1. (11-20)-oriented Hg3SSeTe surface (P3m1), 6.7 Å thin film: hybrid DFT (HSE06) electron affinity 4.41 eV
2. InSbTeSe2, sheet: DFT (r2SCAN) (remark: doubtful) electron affinity 5.01 eV